DFT results

Compound	Symmetry	Case	Theory	Remark	Result
monoclinic RuCuO4	P2_1/c	-	DFT-HSE06	-	density of states within about 0.4 eV of the Fermi level 0.300 states/eV per atom
tetragonal Zr2Sn2FeCo	P42_12	-	DFT-PBEsol	-	density of states within about 0.4 eV of the Fermi level 0.706 states/eV per atom; spin polarisation near the Fermi level -27.92 %; largest spin moment on one atom 1.233 μB
ZrTiB	Cm	-	rSCAN	-	density of states within about 0.4 eV of the Fermi level 0.765 states/eV per atom
orthorhombic Ta17NiB12	Amm2	-	DFT-PBEsol	-	density of states within about 0.4 eV of the Fermi level 0.368 states/eV per atom
trigonal Sr3Mg2Au4Ga2	P-3m1	neutral gallium antisite on the magnesium site, 33-atom cell	mBEEF	-	density of states within about 0.4 eV of the Fermi level 0.515 states/eV per atom
hexagonal pentatitanium trisilicide	-	-	WC	-	density of states within about 0.4 eV of the Fermi level 0.721 states/eV per atom
tetragonal Ag3CuZn12	P4/mmm	cadmium substitutional on zinc (site 2 of 5), 8.33% Cd	DFT-r2SCAN	-	density of states within about 0.4 eV of the Fermi level 0.254 states/eV per atom
tetragonal Mn2Au9Ag	P4/mmm	neutral interstitial hydrogen, 24-atom cell	DFT-r2SCAN	not the ground state	density of states within about 0.4 eV of the Fermi level 0.319 states/eV per atom; spin polarisation near the Fermi level -22.51 %; net spin moment of the cell 18.48 μB; largest spin moment on one atom 4.470 μB
HfNbCN	P3m1	-	HSEsol	-	density of states within about 0.4 eV of the Fermi level 0.250 states/eV per atom
alpha-ditantalum carbide	P-3m1	-	optB88-vdW	-	density of states within about 0.4 eV of the Fermi level 0.266 states/eV per atom
Si3C2	Imm2	-	DFT (LDA)	-	density of states within about 0.4 eV of the Fermi level 0.091 states/eV per atom
PdTe2	P-3m1	W substituting for Pd, 1 in 9	DFT-HSE06	doubtful: a missing or small moment may come from starting with too little spin, or none	density of states within about 0.4 eV of the Fermi level 0.443 states/eV per atom
NiAs-type aluminium arsenide	-	silicon substitutional on arsenic, 1 in 36	DFT-r2SCAN	-	density of states within about 0.4 eV of the Fermi level 0.212 states/eV per atom
hexagonal HfAuIn	P-6m2	silver substitutional on gold, 1 in 12	DFT-r2SCAN	doubtful	density of states within about 0.4 eV of the Fermi level 0.447 states/eV per atom
tetragonal MoIrRh3Ni3	P-4m2	-	MS-PBEl	-	density of states within about 0.4 eV of the Fermi level 1.360 states/eV per atom
cubic Fe13Ge3	Pm-3m	bismuth substitutional on germanium, 1 in 6	DFT-r2SCAN	-	density of states within about 0.4 eV of the Fermi level 0.641 states/eV per atom; spin polarisation near the Fermi level -44.10 %; largest spin moment on one atom 2.891 μB